First-principles data

* B2 TlSm: SevenNet-l3i5 (machine-learned potential) formation energy per atom -0.4 eV per atom
* Mn2TaHf [P4/mmm], (110)-oriented surface, thickness t = 4.3 Å: BEEF-vdW electronic density of states near the Fermi level (within about 0.2 eV) 1.295 states/eV per atom, spin polarization around the Fermi energy -42.23 %, highest spin moment of any atom 1.783 Bohr magnetons
* Ti3Ru2 [P4/mmm], (110) surface, 8.6 Å film: r²SCAN+D3(BJ)-ATM WF 4.4 eV
* Pb3SSe2 [P21/m], (010) surface, 8.5 Å film: DFT-PBEsol EA 3.6 eV
* Sc5YP6 [C2/m], (010)-oriented surface, thickness t = 11.3 Å: N12 (remark: doubtful: it includes the strain energy of another functional's geometry) surface energy per unit area 1.6 J m-2
* ZnCdO2 [Pna2_1], (010)-oriented surface, thickness t = 3.4 Å: HLE16 EA 4.6 eV
* Pb2Cs2STe2 [C2/m], (010)-oriented surface, thickness t = 13.1 Å: DFT-HSE06 computed band gap Eg 1.5 eV
* Ta2NbMoSe8 [P-6m2], Sb substituting for Nb, 1 in 4: HSE06+D3(BJ) (remark: doubtful: it includes the strain energy of another functional's geometry) substitution energy E_sub 3.9 eV
* In2Ni6N [P4/mmm], neutral In vacancy (V_In), supercell of 36 atoms: r²SCAN+rVV10 electronic density of states near the Fermi level (within about 0.4 eV) 0.771 states/eV per atom
* β-WSi2: HISS computed largest energy gap near the Fermi level 0.490 eV, computed HOMO-LUMO gap 0.490 eV; vs experiment: WSi2 (hexagonal, P6222): band gap 0.4 eV (film, from temperature dependence of resistivity, resistivity versus temperature)
* SnAg2Te3 [Cmc2_1], (110)-oriented surface, thickness t = 6.7 Å: DFT-HSE06 computed minimum direct band gap 1.789 eV
* Hf4Zr2TiN7 [R3m], C substituting for N (site 4 of 7), 14.3% C: DFT-HSE06 electronic density of states near the Fermi level (within about 0.4 eV) 0.252 states/eV per atom
* Cu3Ni2Co2 [Cm]: SevenNet-0 (machine-learned potential) cell volume per atom 11 Å³/atom
* CaRh3Sn2 [P6mm], Ta substituting for Ca, 1 in 6: MS-PBEl electronic density of states near the Fermi level (within about 0.4 eV) 0.473 states/eV per atom
* Al2Co10Mo2NbTa [Imm2]: DFT (LDA) electronic density of states near the Fermi level (within about 0.4 eV) 0.879 states/eV per atom
* Cr2NiS4 [Fd-3m]: DFT-r2SCAN (remark: doubtful) electronic density of states near the Fermi level (within about 0.4 eV) 0.440 states/eV per atom, spin polarization around the Fermi energy 75.45 %, highest spin moment of any atom 2.833 Bohr magnetons; vs experiment: Cr2NiS4 (monoclinic, C2/m): ordered moment 2 μB (for Cr, neutron diffraction)
* HgCd6S6Se [R3m], neutral S vacancy (V_S) (site 2 of 6), vs. pure elements, 42 atoms/cell: DFT-HSE06 (remark: doubtful: it includes the strain energy of another functional's geometry) formation energy 2.8 eV
* BaPdZnAl [R3m], (11-20) surface, 6.5 Å film: PET-OMAD-S (machine-learned potential) surface energy per unit area 0.8 J m-2
* InAu2Mg3 [Pmc2_1], Sn on the In site (Sn_In), 1 out of 4: vdW-DF2 electronic density of states near the Fermi level (within about 0.4 eV) 0.300 states/eV per atom
* Ge2SbAsF10 [P1]: rev-vdW-DF2 formation energy per atom -2.2 eV per atom
* MnFe6Ga6 [Immm]: DFT (LDA) electronic density of states near the Fermi level (within about 0.4 eV) 0.538 states/eV per atom, spin polarization around the Fermi energy -33.54 %, highest spin moment of any atom 3.730 Bohr magnetons
* Ag3ScY2S6 [P31m]: r²SCANh (remark: doubtful: it includes the strain energy of another functional's geometry) ΔH_mix relative to YAgS2 (P3m1) and ScAgS2 (P3m1) 6.935 meV/atom
* Pt4Ca3Si2 [C2/m], (010)-oriented surface, thickness t = 8.5 Å: optB88-vdW electronic density of states near the Fermi level (within about 0.2 eV) 0.507 states/eV per atom
* Sn3Ge3STe5 [P1], neutral Ge vacancy (V_Ge) (next to 2 S and 4 Te), vs. pure elements, 24 atoms/cell: AM05 (remark: doubtful: it includes the strain energy of another functional's geometry) formation energy 0.2 eV
* Pt2Co4NiAl7 [Pm]: BEEF-vdW cell volume per atom 13 Å³/atom
* PdCo5 [P-3m1]: DFT (LDA) computed band gap Eg 0.0 eV
* Sr4Sn4O11 [Pm]: CAM-B3LYP (remark: doubtful) computed largest energy gap near the Fermi level 2.999 eV
* CaBa7 [Fm-3m], La on the Ca site (La_Ca), 1 out of 4: DFT-HSE06 (remark: doubtful: it includes the strain energy of another functional's geometry) substitution energy E_sub 0.8 eV
* IrMnTaTi [F-43m], (110)-oriented surface, thickness t = 6.5 Å: DFT-PBEsol WF 4.6 eV
* Al3As2Sb [Pmn2_1], (010)-oriented surface, thickness t = 12.4 Å: r²SCAN+rVV10 ionization potential (IP) 5.3 eV
* Sn2Si3C4Ge [Imm2], (010)-oriented surface, thickness t = 6.9 Å: DFT-r2SCAN electronic density of states near the Fermi level (within about 0.2 eV) 0.168 states/eV per atom
* Sn3InCuAu [P3m1], neutral Au vacancy (V_Au) (next to 1 Au, 1 In and 6 Sn), vs. pure elements, 36 atoms/cell: DFT-r2SCAN formation energy 0.7 eV